First-principles data

According to HSE06-D3(BJ)//r2SCAN+rVV10, the reaction Zn(hfac)2* → Zn vacancy + Zn(hfac)2(g) at a top Zn atom (originally bonded to 5 F) on ZnF2(110) slab (1.65 nm² cell) (remark: not checked against measurements; a state may be metastable; a structure isn't fully relaxed) has a desorption energy of the etch product of 1.89 eV.

According to HSE06-D3(BJ)//r2SCAN+rVV10, the reaction Hf(CH3)3* + F* → HfF(CH3)3(g) at the added Hf atom (originally bonded to 6 F) on HfF4(100) slab with one more HfF4 unit (1.52 nm² cell) (remark: not checked against measurements) has a desorption energy of the etch product of 1.66 eV.